Task: estimate the LDA+U result for SrCaTiSnO6 (space group Pmmm).
Answer: directional harmonic mean hole mass ⟨1/mh*⟩⁻¹ 1.078 m_0